crystal	space group	case	functional	remark	migration barrier Em (ε_biaxial = -2%, (001) plane) [eV]
θ-Al2O3	C2/m	Ca migration by the interstitial mechanism, path: the lowest for long-range travel along one line, charge +2	r2SCAN	a rival form or path lies close; it may have changed its form; not checked against measurements	1.168